First-principles data

Compound & Space group & Case & Theory & Remark & Result \\
\hline
wurtzite aluminum nitride & - & Ca–Sc complex (Ca(Al)–Sc(Al)), charge 0, spin 1/2, about C1 symmetry, nucleus: N with 3 Al at 1.90 to 1.93 Å and 1 Ca at 2.23 Å, with the most spin & r2SCAN on HSE06 geometries & in a test radical the isotropic part was over 25% off the all-electron value & isotropic part of the nitrogen-14 hyperfine tensor 41.9 MHz; ¹⁴N anisotropic hyperfine constant b (A∥ = a + 2b) 33.4 MHz \\
wurtzite gallium nitride & P63mc, #186 & Fe–F complex (Fe(Ga)–F(i)), charge -1, spin 5/2, about Cs symmetry, nucleus: N with 3 Ga at 1.94 to 1.95 Å and 1 Fe at 1.98 Å, 1.98 Å from the atom with the most spin & PBEsol on HSE06 geometries & - & isotropic part of the nitrogen-14 hyperfine tensor 3.51 MHz; ¹⁴N anisotropic hyperfine constant b (A∥ = a + 2b) 0.60 MHz; ¹⁴N NQCC -1.13 MHz; net spin within the atom's Voronoi cell 0.153 electrons \\
h-BN & P63/mmc & C on N's site next to Si on B's site, at the measured lattice, charge +1, spin 1/2, about Cs symmetry, nucleus: N with 3 B at 1.43 to 1.46 Å, 3.21 Å from the atom with the most spin, mean of 2 alike & HSE & - & isotropic part of the nitrogen-14 hyperfine tensor 1.71 MHz; ¹⁴N anisotropic hyperfine constant b (A∥ = a + 2b) 0.94 MHz; ¹⁴N NQCC -0.20 MHz; quadrupole asymmetry parameter 0.46; net spin within the atom's Voronoi cell 0.015 electrons; integrated s spin density inside the atomic PAW sphere 0.001 electrons \\